Computed values

compound & space group & case & method & remark & result \\
\hline
(0 1 0) monoclinic Mn₂TiS₄ surface & Cm & 8.0 Å slab & DFT (PBEsol) & doubtful & calculated energy gap 0.00 eV \\
rhombohedral Ba₂LaTaO₆ & R3̄ & antimony dopant on a tantalum site (Sb_Ta), site fraction 1/4 & HSE06 hybrid DFT & doubtful: two programs disagree under PBEsol & substitution energy E_sub 5.18 eV \\
(1 0 0) orthorhombic ScAu₃ surface & Pmmn & 9.6 Å slab & HSE06 hybrid DFT & - & calculated energy gap 0.00 eV \\
Zr5Co2Ga & I4/mcm & - & r2SCAN meta-GGA & - & unit-cell parameter a 7.194 Å; length of lattice vector c 11.62 Å \\
BaScAgS2Se & Cmcm & Co substituting for Ag, 1 in 6 & HSE06 hybrid DFT & - & calculated gap between the highest occupied and lowest unoccupied levels 1.189 eV; total spin moment per cell 2 μ_B; largest single-site spin moment (m_max) 1.888 μ_B \\
trigonal Hf₂ZrC₂N & P3̄m1 & neutral zirconium antisite on the hafnium site (Zr_Hf), relative to the pure elements, supercell of 24 atoms & mBEEF & doubtful: it includes the strain energy of another functional's geometry & defect formation energy 0.06 eV \\
(1 1 0) monoclinic K₃BAs₂ surface & C2/c & 6.3 Å slab & HISS & - & calculated E_g (direct) 2.067 eV \\
orthorhombic RbKNaLiTe₂ & Pmm2 & - & DFT (PBEsol) & doubtful & hole effective mass (harmonic mean over directions) 0.910 m0 \\
tetragonal ZrNi₅Al₄ & P4/mmm & - & TM & - & mean density of states in a window of roughly ±0.4 eV centred on E_F 0.578 states/eV per atom \\
hexagonal Ti₆MnP₂ & P6̄2m & - & PBEsol+DMFT & - & largest paramagnetic-state d-shell local moment at long times 0.345 μ_B; largest instantaneous d-electron local moment 1.948 μ_B; quasiparticle mass enhancement factor m*/m_b 1.266 \\
Hf₃ZrTiSe₁₀ & - & atomically thin sheet & HISS & - & electron affinity (EA) 5.05 eV \\
MgCd7Se6Te2 & C2 & As substituting for Se (site 2 of 3), 1 in 18 & HSE06 hybrid DFT & - & substitution energy E_sub 2.68 eV \\
tetragonal W₃Mo₄ & I4/mmm & - & MS-PBEl & - & mean density of states in a window of roughly ±0.4 eV centred on E_F 0.546 states/eV per atom \\
rhombohedral Ti₄Ir₂Co & R3̄m & neutral cobalt antisite on the iridium site (Co_Ir), supercell of 28 atoms & BEEF-vdW & - & mean density of states in a window of roughly ±0.4 eV centred on E_F 0.949 states/eV per atom; spin polarisation in the vicinity of the Fermi level 19.34 %; largest single-site spin moment (m_max) 0.835 μ_B \\
(0 0 1) tetragonal TiGa₂ surface & I4₁/amd & 12.1 Å slab & HSE06 hybrid DFT & - & calculated energy gap 0.00 eV \\
wurtzite gallium monophosphide & - & bromine dopant on a phosphorus site (Br_P), site fraction 1/18 & r2SCAN meta-GGA & - & unit-cell parameter a 3.883 Å; length of lattice vector c 6.336 Å; ⟨d_NN⟩ (dopant site, 4-fold coordination) 2.738 Å; per-atom volume change ΔV/V_0 2.107 % \\
Bi5Sb7 & Cm & neutral Sb-on-Bi antisite (site 1 of 3), 36-atom cell, Bi-rich & DFT (PBEsol) & - & defect formation energy 0.02 eV \\
(1 1 0) tetragonal AuGeP₂ surface & I4̄2d & 7.8 Å slab & r2SCAN meta-GGA & - & calculated E_g (direct) 0.292 eV \\
Ga5NAs4 & Imm2 & (100) surface, 3.8 Å film & DFT (PBEsol) & - & electron affinity (EA) 3.72 eV \\
Mg5In & Amm2 & (100) surface, 6.5 Å film & r2SCAN meta-GGA & - & mean nearest-neighbour distance 3.023 Å; film thickness (nucleus to nucleus) 4.885 Å; minimum nearest-neighbour distance 2.973 Å \\
HgTl2F2 & I4/mmm & neutral Hg-on-Tl antisite, 25-atom cell, from the pure elements & r²SCAN-L & doubtful: it includes the strain energy of another functional's geometry & defect formation energy 1.86 eV \\
(1 1 0) tetragonal Ta₂NbMo₃ surface & P4/mmm & 4.5 Å slab & r2SCAN meta-GGA & - & mean nearest-neighbour distance 2.653 Å; film thickness (nucleus to nucleus) 2.156 Å; minimum nearest-neighbour distance 2.647 Å \\
(1 1 0) cubic Sc₂RuNi surface & Fm3̄m & 8.9 Å slab & r²SCAN+rVV10 & - & mean density of states in a window of roughly ±0.2 eV centred on E_F 0.651 states/eV per atom \\
orthorhombic RuFeSi & Cmcm & cobalt dopant on an iron site (Co_Fe), 25% Co substitution & WC & - & mean density of states in a window of roughly ±0.4 eV centred on E_F 0.865 states/eV per atom; spin polarisation in the vicinity of the Fermi level -25.27 %; total spin moment per cell 8.043 μ_B; largest single-site spin moment (m_max) 2.108 μ_B \\